| Formula | Symmetry | System | Functional | Computed minimum vertical band gap [eV] |
|---|---|---|---|---|
| ordered Cd0.2Zn0.8Se0.6Te0.4(010) surface | Imm2 | 6.3 Å film | HSE06 | 2.108 |